DFT results

## monoclinic HfO₂, Ir substitutional on Hf, charge 0, spin 1/2, about C1 symmetry, nucleus: Ir with 6 O at 1.94 to 2.13 Å, part of the defect and with the most spin
DD-PBE0 on HSE06 geometries results
remark: transition-metal guests' couplings missed their lab check; the orbital term is left out, and may be large; the isotropic part lacks core polarization
axial ¹⁹³Ir hyperfine coupling b (A∥ = a + 2b): -19.9 MHz

## the reaction CH3CH2I* → CH3CHI* + H* on Mo(110) precovered with 2.7 CH2CHCH2 per nm², 1.12 nm² cell
RPBE//rev-vdW-DF2 results
remark: the barrier may be too high, as the path starts above the reactants' lowest state; the clean surface's value is doubtful; a reactant or product has no intact minimum; further bonds break past the saddle
energy of the transition state less that on the clean surface, both relative to the gas: 0.98 eV

## HBr/TiC(100) adsorption system with a bare substrate, adsorbed as the whole molecule, 0.82 per square nanometre
rev-vdW-DF2 results
remark: the same calculation in r2SCAN+rVV10 missed its lab check; at best metastable, as a reacted form is lower in r2SCAN+rVV10
adsorption energy (negative if bound): -0.29 eV

## the reaction Ru(Me-amd)2(CO)2* → Ru(CH3NC(CH3)NCH2)(Me-amd)(CO)2* + H* on Ru(0001) precovered with 13.2 Al per nm², 1.59 nm² cell, Me-amd: N,N'-dimethylacetamidinate
RPBE//rev-vdW-DF2 results
remark: the barrier may be too high, as the path starts above the reactants' lowest state; the surface itself rearranges; the layer rearranges into a higher form than its reference, and a lower one may exist; the search may have missed a lower arrangement of the layer; the clean surface was searched harder than the layer; it binds differently on the clean surface
energy of the transition state less that on the clean surface, both relative to the gas: 3.10 eV

## a-GaZnO (Ga:Zn = 1:5), O atom (bonded to 1 Ga and 2 Zn; 3.95 Å from the defect) at interstitial H (charge +1; as a hydroxyl; nearest metals Zn at 2.4 Å, Zn at 2.4 Å, Zn at 2.5 Å, Zn at 2.6 Å and Zn at 2.8 Å)
HSE06 on r2SCAN geometries results
remark: such values missed their lab check; a learned potential made the glass; includes a lasting rearrangement of the glass
quadrupole coupling C_Q of ¹⁷O: 4.58 MHz

## titanium substituted for ruthenium at the coincidence interface of RuAl(110) and oxygen-terminated alpha-quartz SiO₂(0001), interfacial solute density of one atom per 1.26 nm², 10:6 surface cells in coincidence at 0°, SiO₂ side strained by 1.1% and -1%
RPBE results
remark: the same calculation in r2SCAN missed its lab check; an idealized interface, with no sites tried inside the SiO2; the partner has distorted; the host has moments that may be an artifact; the interface was relaxed in a higher electronic state; the conductor would break within itself first; the fracture surfaces are metastable; the bare oxygen-rich face may have a lower form
Rice-Wang change in the work of separation per solute atom (negative if embrittling) (solute on the RuAl fracture surface): 0.20 eV

## O at an interstitial site in amorphous In-Zn oxide (In:Zn = 5:1 at. ratio), site hosting a peroxide (O–O) dimer at q = 0, O neighbours In at 2.19, 2.20, 2.64 Å and O neighbours In at 2.13, 2.29 Å, n-type limit with EF at the CBM, O chemical potential from ½O₂
DD-PBE0 results
remark: a learned potential made the glass; not checked against measurements, and a related check on crystals missed; one site in one model
formation energy (charge -2): -0.91 eV

## rutile GeO2 (P42/mnm), Zn on Ge's site, charge 0, spin 1, about Cs symmetry, nucleus: Zn with 6 O at 1.94 to 2.09 Å, part of the defect, 2.09 Å from the atom with the most spin
HSE06 results
remark: the isotropic part lacks core polarization
isotropic ⁶⁷Zn hyperfine coupling a: -32.5 MHz
axial ⁶⁷Zn hyperfine coupling b (A∥ = a + 2b): 10.8 MHz

## (Sr, Si) co-doped layered hexagonal GaN with 4.17% Sr and 4.17% Si on the cation sites, layers held flat, fully relaxed Ga₄₄Sr₂Si₂N₄₈ supercell, one special quasi-random structure
r2SCAN+rVV10 results
volume per cation site: 22.59 Å³
c/a ratio: 1.409

## wurtzite GaN, complex formed by an Al substitutional on Ga and a B substitutional on Ga, charge +1, spin 1/2, about Cs symmetry, nucleus: N with 1 Al at 1.89 Å and 3 Ga at 1.95 to 1.96 Å, 2.89 Å from the atom with the most spin
PBEsol on HSE06 geometries results
isotropic ¹⁴N hyperfine coupling a: 3.10 MHz
axial ¹⁴N hyperfine coupling b (A∥ = a + 2b): 2.79 MHz
quadrupole coupling eQVzz/h of ¹⁴N: -0.72 MHz
net spin on the atom (in its Voronoi cell): 0.051 electrons

## a-GaZnO (Ga:Zn = 1:1), H atom (neighbours Zn at 1.68 Å (which has 3 O), Zn at 1.72 Å (3 O); nearest O at 2.60 and 2.82 Å) at an O vacancy holding one H (charge 0; as H on metal; the missing O was bonded to 1 Ga and 3 Zn; nearest metals Zn at 1.9 Å, Zn at 2.1 Å, Ga at 2.1 Å, Zn at 3.0 Å and Ga at 3.3 Å)
HSE06 on r2SCAN geometries results
remark: a learned potential made the glass; the structure isn't a minimum in HSE06; it may ionize in a larger cell; this form is never the stable one in HSE06
net s spin on the atom (in its PAW sphere): 0.003 electrons

## Hf₀.₅Zr₀.₅O₂:Eu (Pca2₁, 12.5% cation-site substitution, 3.12% of O sites vacant for charge balance), at zero stress, single quasirandom Hf₁₄Zr₁₄Eu₄O₆₂ supercell without domain walls, tensor axes: 1 long axis, 3 along P (P = 0 in fluorite)
r2SCAN+rVV10 results
clamped-ion piezoelectric constant e33: 0.51 C/m²
internal-strain part of the piezoelectric constant e33: -1.38 C/m²
clamped-ion elastic constant C33: 417 GPa

## TiSi (Pnma), interstitial S, under 1 bar each of H2S and H2, if no compound forms
r2SCAN results
remark: not checked against measurements
log10 of the solubility in S atoms per host atom (100 °C): -46.6
log10 of the solubility in S atoms per host atom (400 °C): -27.2
log10 of the solubility in S atoms per host atom (800 °C): -18.1

## fcc Ir Σ7 (321)[1̄11] symmetrical tilt boundary containing Mo, solute on the Ir site 3.5 Å away from the interface plane, boundary area of 0.83 nm² per solute atom
r2SCAN results
remark: this method missed its lab check
segregation energy from a substitutional site in bulk Ir (negative if bound): 0.12 eV

## (101) surface of α-cristobalite SiO₂ with 4.9 F/nm², ligand transfer F* + BI3 → I* + BFI2, which hands I to a top Si atom (originally bonded to 3 O and 1 F), simulation cell with a 1.63 nm² cross-section parallel to the surface
ωB97M-V//r2SCAN+rVV10 results
remark: r2SCAN+rVV10 missed its lab check on barriers
activation barrier (from the adsorbed state): 1.44 eV
transition-state energy (relative to the separated reactants): 0.98 eV
reverse barrier (from the adsorbed products): 1.53 eV
overall barrier (largest rise from any state to a later one, desorption included): 1.44 eV

## the reaction Zn(C2H5)2Cl* → Zn(C2H5)2* + Cl* on W(110)
rev-vdW-DF2 results
remark: this method puts whole depositions too far uphill; a bond is so stretched that an adsorbate may be little more than its pieces
reaction energy (each species adsorbed separately): -1.68 eV

## reactant adduct in the vapor-phase ligand-exchange step SiBr₄ + Al(C₂H₅)₃ → SiBr₃CH₂CH₃ + Al(C₂H₅)₂Br, calculated as a singlet
PBE0-D3(BJ)//ωB97X-D3(BJ) results
remark: not checked against measurements
enthalpy at 298 K relative to the separated reactants: -27.4 kJ/mol

## amorphous In-Zn oxide (In:Zn = 1:2), H atom (of a hydroxyl; nearest O at 0.968 and 2.25 Å; its O has Zn at 1.96 Å (which has 5 O), Zn at 2.02 Å (4 O), Zn at 2.03 Å (4 O)) at interstitial H (charge +1; as a hydroxyl; nearest metals Zn at 2.5 Å, Zn at 2.6 Å, Zn at 2.6 Å, Zn at 2.7 Å and Zn at 2.9 Å)
LAK on r2SCAN geometries results
remark: such values missed their lab check, which had only other elements; a learned potential made the glass
quadrupole coupling C_Q of ²H: 0.289 MHz
field-gradient asymmetry η: 0.02

## Pca2_1 Hf₀.₅Zr₀.₅O₂ (001) slab in vacuum (6 cation layers), c polar axis, Hf and Zr ordered in alternate planes, -3% biaxial in-plane strain, 1 pairs of OH⁻ (positive face) and H⁺ (negative face) per 25 Å² cell
one-shot HSE06 on r2SCAN+rVV10 orbitals and geometries results
remark: not checked against measurements; rough, as the bare film leaves this phase
energy change from the bare film (per pair of charges put on the faces, taking up H2O, negative if favorable): 0.211 eV

## a Si dangling bond (backed by two Si and one O) with added H near the interface of Al2O3/SiO2 on Si(001), 0.6 Å into the Si from interface 1, the upper (001) face of Si against SiO2
r2SCAN results
remark: one site in one model; a lower structure may be missing; the same calculation in HSE06 missed its lab check
binding energy (positive if bound) relative to a free H atom (charge 0 before and after): 3.65 eV
binding energy (positive if bound) relative to a free H atom (Fermi level at the VBM of Si): 3.65 eV
binding energy (positive if bound) relative to a free H atom (Fermi level at mid-gap of Si): 3.65 eV
binding energy (positive if bound) relative to a free H atom (Fermi level at the CBM of Si): 3.65 eV

## 6-atom magnesium cluster supported on monolayer HfS₂ in the 1T phase, before reaction with the surface
rev-vdW-DF2 results
remark: the same calculation in r2SCAN+rVV10 missed its lab check; the flat form isn't level
energy of the heaped or upright form less the flat-lying form: -0.56 eV

## amorphous In-Ga-Zn oxide (In:Ga:Zn = 3:1:1), In atom (bonded to 5 O; 3.48 Å from the defect) at an O vacancy holding two H (charge 0; as two H on metals; the missing O was bonded to 2 In and 1 Ga; nearest metals In at 1.8 Å, Ga at 2.0 Å, In at 2.9 Å, Zn at 3.1 Å and In at 3.3 Å)
LAK on r2SCAN geometries results
remark: such values missed their lab check, which had only other elements; a learned potential made the glass; includes a lasting rearrangement of the glass
quadrupole coupling C_Q of ¹¹⁵In: -205 MHz

## reaction Hf(N(CH3)2)3(Cp)* + H* → Hf(N(CH3)2)2(Cp)* + HN(CH3)2* on Hf/N-terminated HfN(100)
optB88-vdW//rev-vdW-DF2 results
remark: the same calculation in rev-vdW-DF2 missed its lab check; a lower path, on which other bonds change too, may exist; only an estimate, as no saddle converged
activation barrier from the separately adsorbed reactants: 2.92 eV

## a-InGaO (In:Ga = 1:5), O atom (neighbours Ga at 1.75 Å (which has 4 O), Ga at 1.76 Å (4 O); 1.56 Å from the defect) at an O vacancy (charge +2; the missing O was bonded to 2 Ga; nearest metals Ga at 2.7 Å, Ga at 2.7 Å, Ga at 2.9 Å, Ga at 2.9 Å and Ga at 3.4 Å)
r2SCAN results
remark: not checked against measurements; a learned potential made the glass; includes a lasting rearrangement of the glass; without the cell's charged background, about 0.2 eV higher per unit of positive charge; with the core hole its sign may differ
initial-state O 1s binding-energy shift (relative to its element's mean in the defect-free film): -1.01 eV
initial-state O 1s binding-energy shift (relative to the same atom without the defect): -1.35 eV